DFT results

* amorphous InGaZnO4, O atom (neighbours Zn at 1.89 Å (which has 4 O), Ga at 1.89 Å (5 O), In at 2.20 Å (6 O), In at 2.49 Å (5 O); 3.98 Å from the defect) at an O vacancy holding one H (charge +1; as H on metal; the missing O was bonded to 3 In and 1 Zn; nearest metals Zn at 2.1 Å, In at 2.1 Å, In at 2.6 Å, In at 2.8 Å and Ga at 3.0 Å): r2SCAN (remark: not checked against measurements; a learned potential made the glass; the structure isn't a minimum in HSE06; without the cell's charged background, about 0.2 eV higher per unit of positive charge; with the core hole its sign may differ) initial-state O 1s binding energy relative to the average for oxygen in the defect-free film -0.28 eV, initial-state ΔBE(O 1s) vs. the same atom without the defect 0.30 eV